{"compound": "3C-SiC", "space_group": "F-43m, cubic", "system": "Mn substituting for Si (MnSi), 3C polytype, charge -1, spin 2, about Cs symmetry, nucleus: Si with 4 C at 1.86 to 1.90 Å, 3.07 Å from the atom with the most spin, mean of 4 alike, the lower in isotropic coupling's size of 2 such", "method": "r²SCAN on HSE06 geometries", "remark": "the isotropic part lacks core polarization", "²⁹Si isotropic hyperfine coupling constant [MHz]": -7.96, "²⁹Si dipolar hyperfine coupling T (A∥ = a_iso + 2T) [MHz]": -0.53}
{"compound": "c-Si", "system": "single vacancy adjacent to Bi on a lattice site (VSi–BiSi), charge 0, spin 1/2, about Cs symmetry, nucleus: Si with 4 Si at 2.36 Å, 3.84 Å from the atom with the most spin, mean of 2 alike", "method": "DD-PBE0 on HSE06 geometries", "remark": "the ground state is unsure; may be spin-contaminated; the isotropic part lacks core polarization", "²⁹Si isotropic hyperfine coupling constant [MHz]": -20.8, "²⁹Si dipolar hyperfine coupling T (A∥ = a_iso + 2T) [MHz]": -3.88}